1. NH<sub>2</sub> + bare siloxane-terminated α-quartz SiO<sub>2</sub>(0001) system, coverage 0.70 per nm², intact: r²SCAN+rVV10 min. nonbonded d(N···O), N in adsorbate, O in surface 2.88 Å, largest change in nitrogen-hydrogen bond length on adsorption 0.001 Å